Calculated properties

| formula | symmetry | theory | computed band gap by G0W0, before the exciton [eV] |
|---|---|---|---|
| hexagonal Li2O2 | P63/mmc | G0W0@r²SCAN, before the exciton | 6.47 |